Calculated properties

With DD-RSH-CAM, we obtain for S replacing Sb (S_Sb) in zinc-blende gallium antimonide (space group F-43m) (remark: this method missed its lab check) a highest stable charge of 1 e and a lowest stable charge of 0.00 e.